Simulation summary

1. SrAg$_2$Au$_2$ (I4/mmm, #139): DFT-r2SCAN density ρ 10.22 g/cm^3, average nearest-neighbour interatomic distance 2.860 Å, a-axis lattice constant 4.181 Å, c-axis length 12.96 Å, mean distance d$_{avg}$ of the 5 nearest atoms from the Au site 2.794 Å
2. Mg$_4$S$_2$SeTe (C2/m, #12): DFT-r2SCAN density ρ 3.731 g/cm^3, average nearest-neighbour interatomic distance 2.649 Å, a-axis lattice constant 12.82 Å, b 3.863 Å, c-axis length 6.718 Å, β (conventional cell) 100.0 degrees
3. SrAuLiSi$_2$ (I$\bar{4}$m2, #119): DFT-r2SCAN density ρ 5.944 g/cm^3, average nearest-neighbour interatomic distance 2.626 Å, a-axis lattice constant 4.310 Å, c-axis length 10.46 Å, mean distance d$_{avg}$ of the 4 nearest atoms from the Li site 2.595 Å
4. CdAgPt$_2$In$_2$ (P$\bar{4}$m2, #115): DFT-r2SCAN density ρ 10.90 g/cm^3, average nearest-neighbour interatomic distance 2.747 Å, mean distance d$_{avg}$ of the 4 nearest atoms from the Ag site 2.755 Å
5. Al$_2$Si$_2$O$_7$ (C2/m, #12): DFT-HSE06 density ρ 3.447 g/cm^3, average nearest-neighbour interatomic distance 1.665 Å, a-axis lattice constant 5.943 Å, b 7.997 Å, c-axis length 4.628 Å, β (conventional cell) 103.3 degrees [experimental value: Al2Si2O7 (metakaolinite): density = 2.6 g/cm³ (298 K)]
6. In$_4$Sb$_3$Bi (P$\bar{4}$3m, #215), under biaxial strain of +3% in the (001) plane: DFT-r2SCAN density ρ 5.802 g/cm^3, average nearest-neighbour interatomic distance 2.881 Å, minimum first-shell coordination distance d$_{min}$ of In 2.873 Å, first-shell In bond distance (max.) 2.925 Å, (001) out-of-plane strain -3.353 %
7. MgCdZn$_2$S$_4$ (Cm, #8): DFT-r2SCAN density ρ 3.788 g/cm^3, average nearest-neighbour interatomic distance 2.374 Å, a-axis lattice constant 13.06 Å, b 3.928 Å, c-axis length 6.864 Å, β (conventional cell) 99.77 degrees
8. Cs$_5$H$_4$F (C2/m, #12): DFT-HSE06 density ρ 3.619 g/cm^3, average nearest-neighbour interatomic distance 3.122 Å, a-axis lattice constant 14.83 Å, b 4.464 Å, c-axis length 10.96 Å, β (conventional cell) 119.5 degrees
9. CdPb$_3$Se$_3$Te (R3m, #160): DFT-PBEsol density ρ 7.407 g/cm^3, average nearest-neighbour interatomic distance 2.739 Å, a-axis lattice constant 10.11 Å, c-axis length 8.346 Å, mean distance d$_{avg}$ of the 4 nearest atoms from the Pb site 3.020 Å
10. Ta3Nb3MoW2Mn3 (Imm2): DFT-r2SCAN density ρ 12.90 g/cm^3, average nearest-neighbour interatomic distance 2.720 Å, a-axis lattice constant 4.451 Å, b 13.34 Å, c-axis length 6.288 Å, mean Mo–neighbor distance (8 nearest neighbors) 2.719 Å
11. BaNa$_2$HfSe$_3$S (Cm, #8): DFT-PBEsol density ρ 4.932 g/cm^3, average nearest-neighbour interatomic distance 2.624 Å, a-axis lattice constant 8.116 Å, b 11.07 Å, c-axis length 6.015 Å, β (conventional cell) 128.2 degrees
12. Lu$_2$PdAg (P4/mmm, #123): DFT-r2SCAN density ρ 11.13 g/cm^3, average nearest-neighbour interatomic distance 2.990 Å, a-axis lattice constant 3.476 Å, c-axis length 6.965 Å, mean distance d$_{avg}$ of the 14 nearest atoms from the Lu site 3.212 Å
13. LiTlI$_2$ (Cmcm, #63): DFT-r2SCAN density ρ 5.184 g/cm^3, average nearest-neighbour interatomic distance 2.948 Å, a-axis lattice constant 4.619 Å, b 15.65 Å, c-axis length 8.243 Å, mean distance d$_{avg}$ of the 2 nearest atoms from the I site 2.757 Å
14. AuSn (P2/m, #10): DFT-PBEsol density ρ 12.42 g/cm^3, average nearest-neighbour interatomic distance 2.996 Å, a-axis lattice constant 3.491 Å, b 3.362 Å, c-axis length 3.597 Å, β (conventional cell) 91.19 degrees [experimental value: AuSn (δ, NiAs type, P63/mmc): density = 11.74 g/cm³]
15. vacancy-ordered double perovskite Cs$_2$PbCl$_6$: DFT-HSE06 density ρ 3.691 g/cm^3, average nearest-neighbour interatomic distance 2.811 Å, a-axis lattice constant 10.73 Å, mean distance d$_{avg}$ of the 6 nearest atoms from the Pb site 2.530 Å [experimental value: a = 10.42 Å (K2PtCl6 type)]
16. LiS (P$\bar{6}$m2, #187): DFT-HSE06 density ρ 1.923 g/cm^3, average nearest-neighbour interatomic distance 2.362 Å, a-axis lattice constant 3.945 Å, c-axis length 4.997 Å, mean distance d$_{avg}$ of the 6 nearest atoms from the Li site 2.603 Å
17. Hf$_6$W$_3$PdAu$_2$ (Cmmm, #65): DFT-r2SCAN density ρ 15.80 g/cm^3, average nearest-neighbour interatomic distance 2.860 Å, a-axis lattice constant 4.737 Å, b 14.23 Å, c-axis length 6.623 Å, mean Pd–neighbor distance (8 nearest neighbors) 2.929 Å
18. SrCaNiGa (R3m, #160): DFT-r2SCAN density ρ 3.600 g/cm^3, average nearest-neighbour interatomic distance 2.775 Å, a-axis lattice constant 4.192 Å, c-axis length 23.29 Å, mean distance d$_{avg}$ of the 3 nearest atoms from the Ni site 2.420 Å
19. In$_3$Al$_2$N$_3$As$_2$ (R3m, #160): DFT-r2SCAN density ρ 5.452 g/cm^3, average nearest-neighbour interatomic distance 2.165 Å, a-axis lattice constant 3.660 Å, c-axis length 46.49 Å, mean distance d$_{avg}$ of the 4 nearest atoms from the N site 2.167 Å
20. CdMgSeTe (I2$_1$2$_1$2$_1$, #24): DFT-r2SCAN density ρ 4.619 g/cm^3, average nearest-neighbour interatomic distance 2.666 Å, a-axis lattice constant 6.274 Å, b 6.280 Å, c-axis length 12.53 Å, mean distance d$_{avg}$ of the 4 nearest atoms from the Mg site 2.685 Å
21. Cs2PoBr5Cl (I4mm): DFT-r2SCAN density ρ 4.434 g/cm^3, average nearest-neighbour interatomic distance 2.994 Å, a-axis lattice constant 7.842 Å, c-axis length 11.08 Å, mean nearest-neighbour distance of Br 2.773 Å, mean nearest-neighbour distance of Cl 2.623 Å
22. Al$_3$PAsSb (C222, #21): DFT-r2SCAN density ρ 3.549 g/cm^3, average nearest-neighbour interatomic distance 2.466 Å, a-axis lattice constant 5.776 Å, b 17.31 Å, c-axis length 5.776 Å, mean distance d$_{avg}$ of the 4 nearest atoms from the Al site 2.503 Å
23. RbLiZnSe$_2$ (I$\bar{4}$m2, #119): DFT-r2SCAN density ρ 4.300 g/cm^3, average nearest-neighbour interatomic distance 2.738 Å, a-axis lattice constant 4.149 Å, c-axis length 14.17 Å, mean distance d$_{avg}$ of the 4 nearest atoms from the Se site 2.519 Å
24. TiPSe (Immm, #71): DFT-r2SCAN density ρ 5.246 g/cm^3, average nearest-neighbour interatomic distance 2.506 Å, a-axis lattice constant 3.401 Å, b 4.851 Å, c-axis length 12.11 Å, mean distance d$_{avg}$ of the 8 nearest atoms from the Ti site 2.618 Å